Computed values

Task: estimate the rev-vdW-DF2 result for Re_Mo in freestanding 1L MoS2 (2H phase, biaxial strain ε = +2%) (remark: depends on the cell's size; not checked against measurements).
Answer: formation energy when neutral (from hcp Re and bcc Mo) 1.76 eV

Q: What does HSE06 give for H-adatom-decorated Hf_W in isolated 1L 2H-WSe2 (remark: the same atoms are lower as another defect; a lower bound, as the guest's own compounds aren't counted; not checked against measurements)?
A: The formation energy when neutral (W-rich, with Hf from hcp Hf and H from H2 gas) is -0.31 eV and the formation energy when neutral (Se-rich, with Hf from hcp Hf and H from H2 gas) is -2.25 eV.

Q: What does r2SCAN+rVV10 give for In substituting for W in free-standing monolayer 2H-WS2 (remark: a lower bound, as the guest's own compounds aren't counted; not checked against measurements)?
A: The formation energy when neutral (W-rich, with In from solid In) is 5.04 eV and the formation energy when neutral (S-rich, with In from solid In) is 2.49 eV.

Q: What does HSE06 give for O replacing one Se atom in isolated 1L puckered GeSe (remark: a lower bound, as the guest's own compounds aren't counted; not checked against measurements)?
A: The formation energy when neutral (Ge-rich, with O from O2 gas) is -1.55 eV and the formation energy when neutral (Se-rich, with O from O2 gas) is -1.19 eV.

Task: estimate the rev-vdW-DF2 result for phosphorus adatom on a free-standing trigonal-prismatic (2H) MoSe2 monolayer (remark: the same atoms are lower as another defect; not checked against measurements).
Answer: formation energy when neutral (from black P) 2.97 eV

Q: What does HSE06 give for interstitial N inside the layer in free-standing monolayer 2H-MoTe2 (remark: the same atoms are lower as another defect; not checked against measurements)?
A: The formation energy when neutral (from N2 gas) is 2.42 eV.